Calculated properties

formula  space group  system  method  remark  effective defect formation energy E_f,eff from the local Arrhenius slope of concentration at 300 °C, stoichiometric compound [eV]  apparent defect formation energy at 300 °C, 0.2 at.% excess Mo [eV]  apparent defect formation energy at 300 °C, 0.2 at.% excess Si [eV]
molybdenum disilicide  I4/mmm, no. 139  Mo on Si's site paired with interstitial Si, most stable configuration found  PBEsol + dilute-defect thermodynamics  not checked against measurements; may not be converged with the cell's size  8.70  5.37  11.08